Calculated properties

## gaseous InMe2I, name: iododimethylindium
binary-encounter-Bethe (BEB) theory on G0W0 levels//ωB97X-D3(BJ) results
remark: not checked against measurements
incident electron energy at maximum ionization cross section: 64 eV

## indium phosphide (InP) (space group F-43m), ordered alloy formed by replacing 1 out of every 8 In atoms with Al, neutral In7AlP8 cell of symmetry F-43m
PBEsol results
mean a-axis lattice parameter in terms of the host cell: 5.826 Å

## uncovered amorphous Al2O3 surface, one impact of a neutral 5 eV H atom, incident along the normal, on a line that passes 0.79 Å from O 0.6 Å below the top and 0.88 Å from Al 1.2 Å below the top, slab at 0 K, at the moment of the greatest force on the projectile
RPBE on r2SCAN geometries results
remark: not checked against measurements; one trajectory, not a mean; a learned potential made the glass
E_pot − E_pot(slab at rest, projectile at ∞): 4.39 eV

## NiSi2 (space group Fm-3m), Y on Ni's site, rich limits set by the pure elements or spontaneous vacancies, ignoring other compounds
RPBE on r2SCAN geometries results
remark: not checked against measurements
defect formation energy of dissolved Y, Ni-rich chemical potentials, bulk Y reference: 4.13 eV
defect formation energy of dissolved Y, Si-rich chemical potentials, bulk Y reference: 3.19 eV

## hydroxylated (-111) surface of monoclinic HfO2 (2.3 terminal OH/nm², 2.3 bridging OH/nm², 2.3 H2O/nm²), N atom (in C8H26N4Zr; bonded to H, 2 C and Zr; donating an H bond to O; one of 2 alike) of reacted Zr(NMe2)4 (turned into C8H26N4Zr (with H2 from the slab, on O)), coverage 0.76 per nm²
HSE06 ΔSCF on r2SCAN+rVV10 geometries results
remark: not checked against measurements; other products may be lower
N 1s BE shift vs. N bonded to 2 C and Zr in TDMAZ vapor: 1.94 eV

## borosilicate glass with four B to 15 Si (modelled as Si30B8O72), reaction Si-O + H2 → Si-H + H-O of one molecule with one Si-O bond, at one 1.62 Å bond picked for a low transition state, with the attacked Si bonded to 4 O, and the leaving O to 1 B and 1 Si at an angle of 136° to the bond
r2SCAN+rVV10 results
remark: not checked against measurements; the glass is a bond-switching model
energy of the unreacted molecule adjacent to the bond vs. the isolated molecule and guest-free glass: -0.12 eV

## 4H-silicon carbide, Ge_Si-V_C complex, on the hexagonal site of Si and the quasi-cubic site of C, net spin 1 μB at charge -1 and 0 μB at charge -2
DD-r2SCAN + one-dimensional multiphonon theory with HSE06 coupling results
remark: depends on where the coupling is taken; such values missed their lab check badly, and real capture can be far faster
electron capture cross-section σn at 300 K via direct multiphonon emission, defect charge q = -1 before capture: 1e-18 cm²

## single Zn adatom at a close-packed step on vicinal W(110)
transition-state theory on RPBE with r2SCAN+rVV10's prefactor results
remark: the same calculation in r2SCAN+rVV10 missed its lab check on barriers
per-path rate constant for hopping along the foot of the step at 25 °C: 4.6e+07 s⁻¹
per-path rate constant for hopping along the foot of the step at 100 °C: 4.2e+08 s⁻¹
per-path rate constant for hopping along the foot of the step at 250 °C: 5.2e+09 s⁻¹
per-path rate constant for hopping along the foot of the step at 400 °C: 2.1e+10 s⁻¹